Simulation summary

According to N12, ZnCd3STe3 (P3m1, trigonal) has a volume of 30.7 Å3/atom.
According to optB88-vdW, C6H7N3O3 (P2_1/c, monoclinic) (remark: doubtful) has a hole conductivity effective mass (directional harmonic mean) of 5.200 mₑ.